crystal & space group & system & method & remark & result \\
\hline
NbCr2Pd9 & P4/mmm, #123 & neutral Pd vacancy (site 3 of 4), supercell of 48 atoms & DFT (PBEsol) & - & average DOS within approximately ±0.4 eV of the Fermi level 0.828 states/eV per atom; DOS spin polarization near EF 57.81 %; total spin magnetic moment of the cell 23.99 μ_B; largest atomic spin magnetic moment 3.045 μ_B \\
CaIrO4 & P21/c & - & HSE12s & - & average DOS within approximately ±0.4 eV of the Fermi level 0.116 states/eV per atom; DOS spin polarization near EF 80.87 %; largest atomic spin magnetic moment 0.452 μ_B \\
La3Co2Ge4 & C2/m, #12 & Bi at the Ge position (3-fold site), on 1 of 12 sublattice sites & BEEF-vdW & - & average DOS within approximately ±0.4 eV of the Fermi level 0.740 states/eV per atom \\
Heusler Co2MnGa & - & Ti at the Ga position, on 1 of 8 sublattice sites & DFT (r2SCAN) & doubtful & average DOS within approximately ±0.4 eV of the Fermi level 0.739 states/eV per atom; DOS spin polarization near EF 4.11 %; total spin magnetic moment of the cell 35.95 μ_B; largest atomic spin magnetic moment 3.154 μ_B \\
CrPtPd6 & P4/mmm, #123 & Ga at the Pt position, on 1 of 4 sublattice sites & rev-vdW-DF2 & - & average DOS within approximately ±0.4 eV of the Fermi level 1.326 states/eV per atom; DOS spin polarization near EF 30.39 %; largest atomic spin magnetic moment 2.925 μ_B \\
ordered HfAs0.5P0.5 & P63/mmc, #194 & neutral As vacancy, supercell of 32 atoms & hybrid DFT (HSE06) & - & average DOS within approximately ±0.4 eV of the Fermi level 0.271 states/eV per atom \\
MgFe2 & Fd-3m, #227 & neutral Fe-on-Mg antisite, supercell of 24 atoms & DFT (PBEsol) & - & average DOS within approximately ±0.4 eV of the Fermi level 0.944 states/eV per atom; DOS spin polarization near EF -14.11 %; total spin magnetic moment of the cell 28.98 μ_B; largest atomic spin magnetic moment 2.736 μ_B \\
CaCu2AlS4 & I-42m & Cd substituting for Al, 1 in 4 & rMS-RPBEl & - & average DOS within approximately ±0.4 eV of the Fermi level 0.344 states/eV per atom \\
Cu3Au-type VIr3 & - & Ti at the vanadium position, on 1 of 8 sublattice sites & OFR2 & - & average DOS within approximately ±0.4 eV of the Fermi level 0.592 states/eV per atom \\
TiCu9In2 & C2/m, #12 & - & hybrid DFT (HSE06) & - & average DOS within approximately ±0.4 eV of the Fermi level 0.396 states/eV per atom \\
WTi3O8 & Immm, #71 & - & DFT (r2SCAN) & - & average DOS within approximately ±0.4 eV of the Fermi level 0.389 states/eV per atom; DOS spin polarization near EF 57.02 %; largest atomic spin magnetic moment 0.589 μ_B \\
Ta3V7Ge6 & P-62m, #189 & In at the Ge position (next to 2 Ge, 2 Ta and 7 V), on 1 of 12 sublattice sites & DFT (r2SCAN) & - & average DOS within approximately ±0.4 eV of the Fermi level 0.621 states/eV per atom \\